Calculated properties

When W substituting for Ni at the Σ3 (112)[1-10] symmetric tilt grain boundary in CsCl-type NiAl (substituting for Ni 2.4 Å from the boundary plane, one solute atom per 0.80 nm²) is calculated with DFT-r2SCAN (remark: not checked against measurements), the bulk-to-segregation-site energy difference for the solute, substitutional in bulk NiAl as reference (negative = exothermic segregation) is -0.05 eV. We ran DFT-r2SCAN on Cu substituting for Ni at the coincidence interface of NiAl(110) with Si-terminated 3C-SiC(111) (solute on the most open Ni site, one per 1.16 nm², 10:14 cell match, 10.9° rotation, SiC strain 1.4% and -0.6%) (remark: not checked against measurements; an idealized interface, with no sites tried inside the SiC) and found that its bulk-to-segregation-site energy difference for the solute, substitutional in bulk NiAl as reference (negative = exothermic segregation) is -0.23 eV. We ran DFT-r2SCAN on Ru substituting for Al at the coincidence interface of NiAl(110) with Ta-terminated WC-type TaN(0001) (substituting on the most open Al site, one solute atom per 1.51 nm², matched at 13:20 surface cells, rotated by 16.1°, TaN strained by 1.5% and -0.6%) (remark: not checked against measurements; an idealized interface, with no sites tried inside the TaN) and found that its bulk-to-segregation-site energy difference for the solute, substitutional in bulk NiAl as reference (negative = exothermic segregation) is -1.27 eV.